DFT results

An O atom (bonded to 1 In, 1 Ga and 2 Zn; 3.45 Å from the defect) at an O vacancy (charge 0; the missing O was bonded to 1 In, 1 Ga and 1 Zn; nearest metals In at 1.4 Å, Ga at 1.6 Å, Zn at 2.3 Å, Zn at 2.8 Å and Zn at 3.0 Å) in amorphous InGaZnO4 was studied in LAK on r2SCAN geometries (remark: such values missed their lab check; a learned potential made the glass), where its C_Q(¹⁷O) equals 2.90 MHz. Within r2SCAN+rVV10 on rev-vdW-DF2 geometries, an ordered monolayer of the thiol C11H25NS (R-SH → RS* + ½ H2, R = 11-aminoundecyl) on (0001) face of bare ruthenium (remark: this kind of calculation missed its lab check) is found to have a packing density with the lowest energy per molecule among 3.97, 4.54 and 5.29 of 3.97 molecules/nm². A surface O atom (bonded to 3 Al; accepting an H bond from O; 2.9 Å below the adsorbate-free surface's top heavy atom) beside intact adsorbed SiH2 on a-Al₂O₃ (7.2 OH/nm²) (coverage 0.90 per nm²) was studied in HSE06 ΔSCF on r2SCAN+rVV10 geometries (remark: its lab check passed, but had no case like this; one small patch, and a learned potential made the glass; the surface is metastable, as it has a lower form; at best metastable, as a reacted form is lower; a bond of the surface opens), where its O 1s core-level binding energy (CLBE, from the surface's pre-adsorption vacuum level, aligned to one measured peak) equals 535.93 eV and its oxygen 1s core-electron binding energy shift (ΔCEBE) from the same level in the substrate equals -0.06 eV. Within HSE06 on r2SCAN geometries (VASP), interstitial H at the coherent twin boundary on (111) in gallium phosphide [F4̄3m] (a rotation twin, charge +1, relative to its lowest site in the bulk on the polar fault's lower-energy side) (remark: not checked against measurements; uncertain by about 0.005 eV from the potential step across the fault) is found to have a site energy E_site for a position adjacent to 1 P and offset 0.1 Å from the middle of the fault toward the cation-polar face of -0.039 eV. The reaction MoOF4 → MoOF3* + F* at a full inhibitor layer of acetic acid (bound by AcOH + NH2* → C2H3O2* + NH3; 4.3 per nm²) on amorphous Si3N4 with 4.3 NH2 and 4.3 NH per nm² (1.16 nm² cell) was studied in r2SCAN+rVV10 (remark: not checked against measurements; from a constrained structure, not a true saddle; its edge-sharing tetrahedra may be unusually reactive; one patch of a glass that a learned potential made; the slab has a lower form; the true top may be higher), where its apparent barrier (transition state vs. separated reactants) equals -0.16 eV, its ETS − EIS, with the adsorbed state as initial state (IS) equals 1.11 eV and its shift of the transition-state energy by the inhibitor, inhibited less uninhibited surface, each at its best site equals 0.30 eV. Within scalar-relativistic MP2, a pair of neutral Se and Os atoms in vacuum (lowest electronic state found, head-on collision, by centre-of-mass energy) (remark: not checked against measurements) is found to have a distance of closest approach at 300 eV of 0.917 Å, a distance of closest approach at 1000 eV of 0.679 Å and a distance of closest approach at 3000 eV of 0.503 Å. the gas-phase DEA reaction SbH₂Br + e⁻ → SbH₂⁻ + Br was studied in PBE0-D3(BJ)//ωB97X-D3(BJ) (remark: not checked against measurements), where its thermochemical threshold at 0 K equals 1.42 eV. Within HSE06-D3(BJ)//r2SCAN+rVV10, the reaction Si* + F* + CF3COOH(g) → Si(CF3COO)* + HF(g) at a top Si atom (originally bonded to 3 O and 1 F) on α-cristobalite SiO2(101) with 4.9 F per nm² (1.63 nm² cell) (remark: not checked against measurements) is found to have a reaction energy ΔE for taking up the ligand of 0.50 eV.